Computed values

| crystal | symmetry | system | method | remark | result |
|---|---|---|---|---|---|
| LaAuSbBi | Pmm2 | - | GGA-PBEsol | - | D(E) averaged from about 0.4 eV below to about 0.4 eV above E_F 0.357 states/eV per atom |
| Ca2Ir3Pb | R-3m | - | r²SCAN | - | D(E) averaged from about 0.4 eV below to about 0.4 eV above E_F 0.807 states/eV per atom |
| Ti2AgAu | Pmm2 | superlattice with a 1 + 1 repeat | r²SCAN | - | D(E) averaged from about 0.4 eV below to about 0.4 eV above E_F 0.752 states/eV per atom; degree of spin polarisation around E_F 14.37 %; largest single-site spin moment (m_max) 1.080 μB |
| TlInSn2Bi2 | Pm | superlattice with a 1 + 1 repeat | DFT-LDA | doubtful | D(E) averaged from about 0.4 eV below to about 0.4 eV above E_F 0.463 states/eV per atom |
| TaNbWAl | P4mm | 1 + 1 superlattice | MS-B86bl | - | D(E) averaged from about 0.4 eV below to about 0.4 eV above E_F 0.631 states/eV per atom |
| SrNiCuSi | P6_3mc | - | GGA-PBEsol | - | D(E) averaged from about 0.4 eV below to about 0.4 eV above E_F 0.472 states/eV per atom |
| HfW2N | P4/nmm | - | TM | - | D(E) averaged from about 0.4 eV below to about 0.4 eV above E_F 0.476 states/eV per atom |
| NiPtZn6 | P4/mmm | 1 + 1 superlattice | GGA-PBEsol | - | D(E) averaged from about 0.4 eV below to about 0.4 eV above E_F 0.271 states/eV per atom |